Relaxed structures from a DFT study of the etch step SF6(g) → 2 F (each on 1 Ti) + SF4 (on 1 Ti), where the SF4 is held only through its F, with no bond from its S to the surface (SF6 breaking its S-F bond) on bare tetragonal SrTiO3(001), TiO2-ended

They can include metastable forms and reference structures, such as a clean host or a free molecule. Learned potentials proposed many of the starting structures, and made any amorphous part.

A slab (F6O64SSr16Ti24), relaxed in r2SCAN+rVV10 with the first 40 atoms held:
111
Lattice="11.0046 0 0 0 11.0046 0 0 0 25" pbc="T T F"
O 1.368 1.44 6.019
O 4.113 1.425 6.011
O 6.871 1.44 6.019
O 9.615 1.425 6.011
O 1.376 4.192 6.007
O 4.133 4.176 6
O 6.878 4.192 6.007
O 9.636 4.176 6
O 1.368 6.943 6.019
O 4.113 6.928 6.011
O 6.871 6.943 6.019
O 9.615 6.928 6.011
O 1.376 9.694 6.007
O 4.133 9.679 6
O 6.878 9.694 6.007
O 9.636 9.679 6
Ti 2.747 2.672 6.094
Ti 8.249 2.672 6.094
Ti 5.495 5.42 6.092
Ti 10.997 5.42 6.092
Ti 2.747 8.175 6.094
Ti 8.249 8.175 6.094
Ti 5.495 10.922 6.092
Ti 10.997 10.922 6.092
Sr -0.001 2.709 7.84
Sr 5.502 2.709 7.84
Sr 2.739 5.46 7.839
Sr 8.241 5.46 7.839
Sr -0.001 8.211 7.84
Sr 5.502 8.211 7.84
Sr 2.739 10.963 7.839
Sr 8.241 10.963 7.839
O 5.492 0.015 7.94
O 10.994 0.015 7.94
O 2.755 2.787 7.94
O 8.258 2.787 7.94
O 5.492 5.518 7.94
O 10.994 5.518 7.94
O 2.755 8.29 7.94
O 8.258 8.29 7.94
O 1.496 1.29 9.89
O 7.001 1.289 9.884
O 4.25 1.53 9.892
O 9.751 1.532 9.889
Ti 2.746 2.672 9.903
Ti 8.249 2.669 9.894
O 1.254 4.042 9.899
O 6.757 4.04 9.901
O 4.005 4.285 9.902
O 9.505 4.283 9.907
Ti 5.478 5.422 9.894
Ti 10.978 5.424 9.894
O 1.496 6.793 9.885
O 6.999 6.791 9.881
O 4.247 7.035 9.894
O 9.75 7.034 9.891
Ti 2.746 8.173 9.894
Ti 8.246 8.174 9.893
O 1.253 9.544 9.896
O 6.757 9.542 9.895
O 4.004 9.784 9.908
O 9.505 9.785 9.905
Ti 5.476 10.926 9.894
Ti 10.979 10.925 9.893
O 0.004 0.013 11.85
O 5.521 0.014 11.85
O 2.771 2.766 11.848
O 8.268 2.75 11.853
O 0.008 5.525 11.85
O 5.516 5.525 11.85
Sr 8.22 5.479 11.95
Sr 10.979 8.232 11.947
O 2.754 8.262 11.853
O 8.259 8.255 11.851
Sr 5.475 2.731 11.953
Sr 10.983 2.73 11.952
Sr 2.719 5.479 11.951
Sr 5.476 8.235 11.95
Sr 2.719 10.986 11.953
Sr 8.22 10.98 11.95
Ti 2.67 2.747 13.71
Ti 8.178 2.741 13.698
Ti 5.425 5.496 13.695
Ti 10.924 5.498 13.695
Ti 2.674 8.245 13.698
Ti 8.174 8.243 13.697
Ti 5.424 10.998 13.695
Ti 10.925 10.992 13.693
O 1.42 1.389 13.753
O 4.171 1.359 13.775
O 6.924 1.384 13.788
O 9.676 1.364 13.801
O 1.432 4.133 13.772
O 4.19 4.124 13.772
O 6.938 4.13 13.779
O 9.691 4.12 13.781
O 1.418 6.89 13.788
O 4.167 6.868 13.786
O 6.921 6.886 13.788
O 9.67 6.867 13.788
O 1.435 9.639 13.793
O 4.188 9.622 13.778
O 6.938 9.631 13.783
O 9.689 9.62 13.773
F 2.804 2.725 16.134
F 0.62 2.375 16.5
F 2.039 0.67 16.598
S 1.925 2.062 17.307
F 1.836 3.471 17.996
F 3.253 1.768 18.091
F 1.081 1.425 18.465

A slab (F6O64SSr16Ti24), relaxed in r2SCAN+rVV10 with the first 40 atoms held:
111
Lattice="11.0046 0 0 0 11.0046 0 0 0 25" pbc="T T F"
O 1.368 1.44 6.019
O 4.113 1.425 6.011
O 6.871 1.44 6.019
O 9.615 1.425 6.011
O 1.376 4.192 6.007
O 4.133 4.176 6
O 6.878 4.192 6.007
O 9.636 4.176 6
O 1.368 6.943 6.019
O 4.113 6.928 6.011
O 6.871 6.943 6.019
O 9.615 6.928 6.011
O 1.376 9.694 6.007
O 4.133 9.679 6
O 6.878 9.694 6.007
O 9.636 9.679 6
Ti 2.747 2.672 6.094
Ti 8.249 2.672 6.094
Ti 5.495 5.42 6.092
Ti 10.997 5.42 6.092
Ti 2.747 8.175 6.094
Ti 8.249 8.175 6.094
Ti 5.495 10.922 6.092
Ti 10.997 10.922 6.092
Sr -0.001 2.709 7.84
Sr 5.502 2.709 7.84
Sr 2.739 5.46 7.839
Sr 8.241 5.46 7.839
Sr -0.001 8.211 7.84
Sr 5.502 8.211 7.84
Sr 2.739 10.963 7.839
Sr 8.241 10.963 7.839
O 5.492 0.015 7.94
O 10.994 0.015 7.94
O 2.755 2.787 7.94
O 8.258 2.787 7.94
O 5.492 5.518 7.94
O 10.994 5.518 7.94
O 2.755 8.29 7.94
O 8.258 8.29 7.94
O 1.497 1.288 9.885
O 7.002 1.289 9.886
O 4.252 1.53 9.883
O 9.752 1.533 9.888
Ti 2.749 2.668 9.902
Ti 8.25 2.67 9.895
O 1.254 4.042 9.909
O 6.756 4.04 9.903
O 4.005 4.283 9.906
O 9.505 4.284 9.905
Ti 5.478 5.423 9.894
Ti 10.979 5.424 9.894
O 1.496 6.792 9.88
O 6.999 6.791 9.881
O 4.247 7.034 9.89
O 9.75 7.036 9.886
Ti 2.746 8.172 9.894
Ti 8.248 8.173 9.893
O 1.253 9.544 9.9
O 6.755 9.543 9.898
O 4.003 9.784 9.911
O 9.505 9.786 9.908
Ti 5.476 10.927 9.895
Ti 10.98 10.927 9.894
O 2.778 2.741 11.849
O 5.515 5.53 11.849
O 11.003 5.537 11.848
O 0.005 0.021 11.851
O 5.514 0.024 11.851
O 8.272 2.753 11.853
Sr 2.719 5.474 11.947
Sr 8.219 5.479 11.949
O 2.753 8.25 11.853
Sr 5.476 8.234 11.949
Sr 10.977 8.236 11.947
O 8.26 8.254 11.85
Sr 5.476 2.73 11.953
Sr 10.983 2.732 11.953
Sr 2.718 10.983 11.953
Sr 8.219 10.982 11.951
Ti 2.672 2.739 13.709
Ti 8.178 2.742 13.699
O 1.43 4.127 13.736
Ti 5.423 5.495 13.695
Ti 10.924 5.502 13.692
Ti 2.673 8.241 13.698
Ti 8.173 8.243 13.697
Ti 5.423 10.996 13.697
Ti 10.924 10.993 13.695
O 1.423 1.382 13.773
O 4.174 1.364 13.794
O 6.927 1.386 13.786
O 9.677 1.368 13.802
O 4.188 4.126 13.767
O 6.937 4.132 13.778
O 9.692 4.125 13.788
O 1.42 6.882 13.799
O 4.169 6.87 13.792
O 6.922 6.889 13.788
O 9.67 6.872 13.791
O 1.431 9.631 13.783
O 4.184 9.624 13.771
O 6.935 9.634 13.78
O 9.686 9.625 13.772
F 2.668 2.872 16.158
F 0.429 2.788 16.285
F 1.486 4.691 16.719
S 1.56 3.223 17.269
F 1.666 1.749 17.803
F 2.721 3.651 18.237
F 0.499 3.564 18.373

A slab (F6O64SSr16Ti24), relaxed in r2SCAN+rVV10 with the first 40 atoms held:
111
Lattice="11.0046 0 0 0 11.0046 0 0 0 25" pbc="T T F"
O 1.368 1.44 6.019
O 4.113 1.425 6.011
O 6.871 1.44 6.019
O 9.615 1.425 6.011
O 1.376 4.192 6.007
O 4.133 4.176 6
O 6.878 4.192 6.007
O 9.636 4.176 6
O 1.368 6.943 6.019
O 4.113 6.928 6.011
O 6.871 6.943 6.019
O 9.615 6.928 6.011
O 1.376 9.694 6.007
O 4.133 9.679 6
O 6.878 9.694 6.007
O 9.636 9.679 6
Ti 2.747 2.672 6.094
Ti 8.249 2.672 6.094
Ti 5.495 5.42 6.092
Ti 10.997 5.42 6.092
Ti 2.747 8.175 6.094
Ti 8.249 8.175 6.094
Ti 5.495 10.922 6.092
Ti 10.997 10.922 6.092
Sr -0.001 2.709 7.84
Sr 5.502 2.709 7.84
Sr 2.739 5.46 7.839
Sr 8.241 5.46 7.839
Sr -0.001 8.211 7.84
Sr 5.502 8.211 7.84
Sr 2.739 10.963 7.839
Sr 8.241 10.963 7.839
O 5.492 0.015 7.94
O 10.994 0.015 7.94
O 2.755 2.787 7.94
O 8.258 2.787 7.94
O 5.492 5.518 7.94
O 10.994 5.518 7.94
O 2.755 8.29 7.94
O 8.258 8.29 7.94
O 1.487 1.264 9.796
O 7.001 6.795 9.793
Ti 10.957 0.023 9.94
O 6.99 1.291 9.86
O 4.252 1.471 9.879
O 9.737 1.477 9.898
Ti 8.187 2.731 9.887
O 6.81 4.046 9.906
O 1.293 4.055 9.909
O 9.555 4.224 9.928
Ti 5.433 5.506 9.887
Ti 10.956 5.47 9.884
O 1.482 6.789 9.858
O 4.245 6.977 9.852
O 9.738 6.98 9.888
Ti 2.678 8.224 9.887
Ti 8.194 8.211 9.88
O 1.316 9.537 9.935
O 6.82 9.558 9.909
O 4.064 9.723 9.936
Ti 5.437 11.002 9.876
Ti 2.679 2.7 10.003
O 4.071 4.229 10.011
O 9.582 9.73 10.025
O 2.648 2.59 11.847
O 8.232 2.718 11.846
O 5.641 5.675 11.834
O 2.791 8.155 11.832
Sr 8.171 0.015 11.903
O 5.521 0.051 11.853
O 0.159 0.18 11.902
Sr 5.447 2.748 11.886
Sr 10.971 2.785 11.932
O 0.022 5.537 11.852
Sr 2.683 5.48 11.918
Sr 8.24 5.482 11.894
O 8.162 8.131 11.851
Sr 10.959 8.226 11.88
Sr 5.429 8.311 11.87
Sr 2.727 10.996 11.886
O 4.186 4.185 13.514
O 1.387 9.585 13.6
O 9.605 9.603 13.597
Ti 5.373 0.03 13.694
O 9.687 1.352 13.737
Ti 8.137 2.758 13.691
O 1.41 4.003 13.722
O 6.898 4.108 13.741
O 9.658 4.124 13.744
Ti 10.908 5.505 13.702
Ti 5.519 5.643 13.664
Ti 2.638 8.247 13.675
Ti 8.134 8.252 13.675
O 4.148 9.646 13.727
O 6.893 9.595 13.748
O 4.075 1.375 13.764
O 6.895 1.37 13.809
O 1.447 6.837 13.808
O 4.206 6.882 13.796
O 9.69 6.87 13.777
Ti 10.809 10.92 13.765
O 6.949 6.84 13.923
Ti 2.939 3.018 14.054
O 1.25 0.985 14.953
F 3.162 3.27 15.794
F 10.761 10.523 15.876
F 2.028 10.26 16.252
S 1.058 0.53 16.4
F 10.99 1.669 16.72
F 2.21 1.356 17.041
F 0.7 10.944 17.846

A slab (F6O64SSr16Ti24), relaxed in r2SCAN+rVV10 with the first 40 atoms held:
111
Lattice="11.0046 0 0 0 11.0046 0 0 0 25" pbc="T T F"
O 1.368 1.44 6.019
O 4.113 1.425 6.011
O 6.871 1.44 6.019
O 9.615 1.425 6.011
O 1.376 4.192 6.007
O 4.133 4.176 6
O 6.878 4.192 6.007
O 9.636 4.176 6
O 1.368 6.943 6.019
O 4.113 6.928 6.011
O 6.871 6.943 6.019
O 9.615 6.928 6.011
O 1.376 9.694 6.007
O 4.133 9.679 6
O 6.878 9.694 6.007
O 9.636 9.679 6
Ti 2.747 2.672 6.094
Ti 8.249 2.672 6.094
Ti 5.495 5.42 6.092
Ti 10.997 5.42 6.092
Ti 2.747 8.175 6.094
Ti 8.249 8.175 6.094
Ti 5.495 10.922 6.092
Ti 10.997 10.922 6.092
Sr -0.001 2.709 7.84
Sr 5.502 2.709 7.84
Sr 2.739 5.46 7.839
Sr 8.241 5.46 7.839
Sr -0.001 8.211 7.84
Sr 5.502 8.211 7.84
Sr 2.739 10.963 7.839
Sr 8.241 10.963 7.839
O 5.492 0.015 7.94
O 10.994 0.015 7.94
O 2.755 2.787 7.94
O 8.258 2.787 7.94
O 5.492 5.518 7.94
O 10.994 5.518 7.94
O 2.755 8.29 7.94
O 8.258 8.29 7.94
O 1.497 1.288 9.878
O 6.999 1.289 9.88
O 4.247 1.53 9.891
O 9.752 1.532 9.887
Ti 2.743 2.67 9.893
Ti 8.246 2.669 9.894
O 1.255 4.04 9.896
O 6.759 4.04 9.901
O 4.006 4.28 9.917
O 9.508 4.283 9.913
Ti 5.478 5.424 9.903
Ti 10.979 5.424 9.895
O 1.497 6.792 9.881
O 7.002 6.793 9.876
O 4.247 7.034 9.89
O 9.752 7.033 9.893
Ti 2.744 8.171 9.893
Ti 8.246 8.172 9.894
O 1.255 9.544 9.899
O 6.756 9.544 9.902
O 4.005 9.785 9.911
O 9.507 9.785 9.908
Ti 5.475 10.927 9.895
Ti 10.978 10.926 9.893
O 2.746 2.743 11.849
O 8.263 2.742 11.85
O 5.527 5.538 11.849
O 2.754 8.254 11.85
O 0.012 0.024 11.85
O 5.513 0.029 11.853
Sr 10.976 2.731 11.949
O 0.021 5.522 11.853
O 8.261 8.254 11.85
Sr 2.716 10.981 11.949
Sr 5.476 2.735 11.95
Sr 2.72 5.479 11.956
Sr 8.218 5.48 11.954
Sr 5.475 8.234 11.952
Sr 10.978 8.234 11.951
Sr 8.219 10.981 11.952
Ti 2.67 2.736 13.694
Ti 8.174 2.741 13.696
O 4.184 4.125 13.737
Ti 5.42 5.5 13.71
Ti 10.927 5.495 13.698
Ti 2.67 8.247 13.696
Ti 8.175 8.245 13.697
Ti 5.424 11 13.697
Ti 10.924 10.998 13.696
O 1.419 1.381 13.789
O 4.169 1.37 13.799
O 6.921 1.383 13.795
O 9.672 1.363 13.791
O 1.436 4.129 13.794
O 6.937 4.125 13.767
O 9.689 4.12 13.772
O 1.421 6.887 13.796
O 4.166 6.869 13.781
O 6.925 6.89 13.788
O 9.672 6.865 13.787
O 1.432 9.633 13.779
O 4.184 9.625 13.773
O 6.933 9.633 13.778
O 9.688 9.622 13.772
F 5.561 5.438 16.132
F 3.371 5.123 16.492
F 4.76 3.394 16.588
S 4.668 4.786 17.301
F 4.602 6.193 17.995
F 5.99 4.467 18.087
F 3.812 4.159 18.456

A slab (F6O64SSr16Ti24), relaxed in r2SCAN+rVV10 with the first 40 atoms held:
111
Lattice="11.0046 0 0 0 11.0046 0 0 0 25" pbc="T T F"
O 1.368 1.44 6.019
O 4.113 1.425 6.011
O 6.871 1.44 6.019
O 9.615 1.425 6.011
O 1.376 4.192 6.007
O 4.133 4.176 6
O 6.878 4.192 6.007
O 9.636 4.176 6
O 1.368 6.943 6.019
O 4.113 6.928 6.011
O 6.871 6.943 6.019
O 9.615 6.928 6.011
O 1.376 9.694 6.007
O 4.133 9.679 6
O 6.878 9.694 6.007
O 9.636 9.679 6
Ti 2.747 2.672 6.094
Ti 8.249 2.672 6.094
Ti 5.495 5.42 6.092
Ti 10.997 5.42 6.092
Ti 2.747 8.175 6.094
Ti 8.249 8.175 6.094
Ti 5.495 10.922 6.092
Ti 10.997 10.922 6.092
Sr -0.001 2.709 7.84
Sr 5.502 2.709 7.84
Sr 2.739 5.46 7.839
Sr 8.241 5.46 7.839
Sr -0.001 8.211 7.84
Sr 5.502 8.211 7.84
Sr 2.739 10.963 7.839
Sr 8.241 10.963 7.839
O 5.492 0.015 7.94
O 10.994 0.015 7.94
O 2.755 2.787 7.94
O 8.258 2.787 7.94
O 5.492 5.518 7.94
O 10.994 5.518 7.94
O 2.755 8.29 7.94
O 8.258 8.29 7.94
O 1.495 1.287 9.877
O 6.999 1.289 9.879
O 4.248 1.53 9.894
O 9.749 1.533 9.895
Ti 2.745 2.669 9.903
Ti 8.247 2.67 9.894
O 1.252 4.042 9.897
O 6.756 4.041 9.896
O 4.005 4.283 9.916
O 9.505 4.283 9.912
Ti 5.479 5.424 9.893
Ti 10.98 5.423 9.894
O 1.497 6.791 9.881
O 7.002 6.792 9.875
O 4.248 7.034 9.89
O 9.752 7.035 9.891
Ti 2.746 8.172 9.894
Ti 8.248 8.173 9.893
O 1.253 9.542 9.899
O 6.756 9.542 9.893
O 4.003 9.785 9.911
O 9.506 9.787 9.91
Ti 5.478 10.925 9.894
Ti 10.982 10.926 9.894
O 5.528 0.017 11.848
O 5.531 5.54 11.846
O 8.258 8.256 11.85
O 0.017 0.023 11.852
O 2.744 2.745 11.85
Sr 5.472 2.731 11.948
O 8.251 2.753 11.853
O 0.014 5.528 11.851
Sr 5.477 8.236 11.948
Sr 10.98 8.234 11.949
O 2.757 8.252 11.852
Sr 10.979 2.732 11.951
Sr 2.718 5.476 11.952
Sr 8.221 5.481 11.95
Sr 2.719 10.985 11.955
Sr 8.222 10.982 11.95
Ti 2.665 2.741 13.713
Ti 8.174 2.741 13.699
O 4.188 4.126 13.731
Ti 5.427 5.497 13.689
Ti 10.924 5.498 13.696
Ti 2.674 8.242 13.698
Ti 8.174 8.244 13.697
Ti 5.425 10.996 13.693
Ti 10.925 10.996 13.696
O 1.417 1.387 13.793
O 4.169 1.359 13.767
O 6.919 1.388 13.802
O 9.669 1.366 13.786
O 1.431 4.133 13.776
O 6.933 4.134 13.792
O 9.688 4.123 13.772
O 1.421 6.888 13.793
O 4.17 6.867 13.793
O 6.924 6.89 13.79
O 9.672 6.869 13.787
O 1.435 9.635 13.782
O 4.189 9.622 13.773
O 6.94 9.635 13.782
O 9.691 9.624 13.772
F 2.915 2.809 16.144
F 5.158 2.793 16.235
F 4.049 4.651 16.732
S 4.03 3.167 17.246
F 3.978 1.677 17.743
F 2.873 3.534 18.243
F 5.098 3.514 18.343
